At the r2SCAN+rVV10 level, a metal-ferroelectric-metal stack of (001)-oriented P4mm PbTiO₃ and Ir(001) electrodes at zero bias (16 cation planes thick, ending in TiO2 below and PbO above, fcc Ir strained to fit the film, abrupt single-domain model, polarized away from the top interface, planes counted from the interface that the polarization points away from) (remark: not checked against measurements) shows a mean cation Bader charge in cation plane 13 of 1.43 e, a mean cation Bader charge in cation plane 14 of 2.28 e, a mean cation Bader charge in cation plane 15 of 1.43 e and a mean cation Bader charge in cation plane 16 of 2.04 e. According to r2SCAN+rVV10, a P4mm PbTiO₃(001) ferroelectric capacitor with SrO-terminated SrRuO₃(001) top and bottom electrodes in short circuit (17 cation planes thick, ending in TiO2, cubic perovskite SrRuO3 strained to fit the film, abrupt single-domain model, with Nb in place of all the outermost cations at its top interface, polarized away from the top interface, planes counted from the interface that the polarization points away from) (remark: not checked against measurements) has a mean cation Bader charge in cation plane 13 of 2.28 e, a mean cation Bader charge in cation plane 14 of 1.43 e, a mean cation Bader charge in cation plane 15 of 2.28 e, a mean cation Bader charge in cation plane 16 of 1.42 e and a mean cation Bader charge in cation plane 17 of 2.26 e.